First-principles data

[r2SCAN] NiScSr2O5 (Ima2, No. 46): maximum site-projected spin moment = 1.820 μB